DFT results

| Crystal | Symmetry | Theory | Mean atoms-in-molecules (AIM) charge on Mn [e] | Mean atoms-in-molecules (AIM) charge on Ga [e] | Mean atoms-in-molecules (AIM) charge on Ge [e] |
|---|---|---|---|---|---|
| Mn4GaGe3 | R3 | DFT-r2SCAN | 0.44 | -0.16 | -0.53 |